We ran rVV10 on AgNaTeI<sub>6</sub> (R3) and found that its cell volume per atom is 37.1 Å³/atom.

We ran TPSS on Ba at the Cs position in CuAgCs<sub>2</sub>Br<sub>6</sub> (I4/mmm) (doped with 25% barium) (remark: doubtful: the moment doesn't fit the electron count, so bands are partly filled on this k-mesh) and found that its calculated largest gap near E<sub>F</sub> is 1.423 eV and its calculated gap between the highest occupied and lowest unoccupied levels is 0.000 eV.

When Al<sub>3</sub>Cu<sub>7</sub>Ru<sub>2</sub> (P3m1) is calculated with HSE06 hybrid DFT, the formation energy from the elements is -0.17 eV/atom.

When a substitutional Zr impurity (16-fold site) in Ta (P6<sub>3</sub>/mmc) (1 out of 36) is calculated with HSE12s, the near-Fermi-level density of states (DOS, window half-width ≈ 0.4 eV) is 0.700 states/eV per atom.

We ran r2SCAN meta-GGA on a neutral vacancy on the Ta sublattice (site 2 of 2) in W<sub>3</sub>NbTa<sub>2</sub>C<sub>6</sub> (Cm) (24-atom supercell, referenced to the pure elements) and found that its E<sub>f</sub> is 6.01 eV.

When a neutral vacancy on the As sublattice in ZnNiAs (F-43m) (supercell size: 24 atoms) is calculated with r2SCAN meta-GGA, the near-Fermi-level density of states (DOS, window half-width ≈ 0.4 eV) is 0.430 states/eV per atom.

When the Ti<sub>2</sub>La<sub>2</sub>O<sub>7</sub> (110) surface (C2/m) (11.6 Å thick layer) is calculated with vdW-DF2, the EA is 2.71 eV.

When Ta at the Ga position in NaCl-type GaN (1 out of 27) is calculated with DFT (PBEsol), the ΔE<sub>sub</sub> is -0.79 eV.

When Pt<sub>7</sub>Nb (Fmmm) is calculated with DFT (PBEsol), the cell volume per atom is 15.2 Å³/atom.

We ran r²SCAN+rVV10 on B2 AlPd (remark: doubtful) and found that its near-Fermi-level density of states (DOS, window half-width ≈ 0.4 eV) is 0.323 states/eV per atom.

We ran TASK on a neutral vacancy on the Cs sublattice in cubic VCsF<sub>3</sub> (supercell size: 40 atoms) (remark: doubtful) and found that its total spin moment m<sub>s</sub> of the cell is 0.003 Bohr magnetons and its highest spin magnetic moment among all atomic sites is 2.701 Bohr magnetons.

We ran PBEsol+U+SOC on the CrLiSe<sub>2</sub> (11-20) surface (R-3m) (14.6 Å thick layer) (remark: doubtful: it includes the strain energy of another functional's geometry) and found that its γ<sub>surf</sub> is 0.85 J m-2.